First-principles data

## CCN adsorbed on Al/Ir-terminated IrAl(110)
optB88-vdW//rev-vdW-DF2 results
remark: the same calculation in rev-vdW-DF2 missed its lab check
formation energy taking CH₄(g), NH₃(g) and H₂(g) as reference states: 4.45 eV

## adsorbed CH₃CHC on silicon-terminated MoSi₂(101̄1) (hexagonal polymorph)
r2SCAN+rVV10//rev-vdW-DF2 results
remark: the same calculation in rev-vdW-DF2 missed its lab check
energy of formation from CH₄(g) and H₂(g): 2.74 eV

## Co(C2H5)Cl adsorbed on Al/Co-terminated CoAl(110)
optB88-vdW//rev-vdW-DF2 results
remark: the same calculation in rev-vdW-DF2 missed its lab check; the program warned about an electronic state
reaction energy to form it from solid cobalt and gaseous CH₄, HCl and H₂: 0.58 eV

## Mo((CH3)3CN)(N(CH3)2) adsorbed on Si-terminated Mo5Si3(110)
rev-vdW-DF2 results
remark: this method missed its lab check; a ligand is bound by another atom than usual
reaction energy to form it from solid molybdenum and gaseous CH₄, NH₃ and H₂: 3.27 eV

## Cl_i in amorphous InGaZnO₄ with a low mass density of 5.53 g/cm³, at a site where it rests at charge -1 as a chloride ion, with Cl bonded to Zn at 2.28 Å, Zn at 2.63 Å, Fermi level at the conduction band minimum, against ½Cl2
DD-PBE0 results
remark: a learned potential made the glass; not checked against measurements; one site in one model
formation energy at charge -1: -1.45 eV

## CH2 adsorbed on Al/Rh-terminated RhAl(110)
optB88-vdW//rev-vdW-DF2 results
remark: the same calculation in rev-vdW-DF2 missed its lab check
energy of formation from CH₄(g) and H₂(g): 1.34 eV

## fluorine substituting for oxygen in amorphous gallium zinc oxide with Ga:Zn = 1:1, at an O site originally bonded to Ga at 1.91 Å, Zn at 1.98 Å, Zn at 2.00 Å, Zn at 2.02 Å, Fermi level at the conduction band minimum, against ½F2 and ½O2
hybrid DFT (HSE06) results
remark: a learned potential made the glass; not checked against measurements; one site in one model
formation energy at charge +1: -0.58 eV
formation energy at charge -1: 0.82 eV

## iridium adatom on Ir(211) with preadsorbed hydrogen at an areal density of 5.5 H atoms/nm², 1.09 nm² cell
RPBE//rev-vdW-DF2 results
remark: the same calculation in rev-vdW-DF2 missed its lab check on clean surfaces
E_f vs. bulk Ir: 1.03 eV
adsorption energy difference from the bare surface (positive if weaker): 0.56 eV